bare Mo(110), reaction tBuCOOH → C5H9O* + O* + H* (in which further bonds part too; tBuCOOH = pivalic acid), 1.12 nm² cell by r2SCAN+rVV10 (remark: not checked against measurements; other bonds change too) => reaction energy (from the separated reactants to the adsorbed products) -4.71 eV
the reaction Ru(cymene)* + O* → Ru* + cyclo[C(CH(CH3)2)CHCHC(CH3)(O)CHCH]* on Ru(10-15), cymene: p-cymene by optB88-vdW//rev-vdW-DF2 (remark: this method puts whole depositions too far uphill) => reaction energy (each species adsorbed separately) 1.57 eV